B2PN (space group Amm2) / DFT-r2SCAN (remark: doubtful: it includes the strain energy of another functional's geometry) / ΔE_mix vs. Fmm2 BN and Fmm2 BP: 428.8 meV atom⁻¹